DFT results

r2SCAN+rVV10 gives HfI4 adsorbed on a full inhibitor layer of aniline (bound by aniline → C6H6N* + ½ H2; 1.9 per nm²), less one molecule per cell, on bare Ru(0001) (1.57 nm² cell) a d_min(Hf_molecule–Ru_surface) of 2.48 Å, a Hf height of the precursor above the pristine layer's top heavy atom of -0.1 Å and a net molecular charge in the adsorbed state (Bader partitioning) of -0.04 e.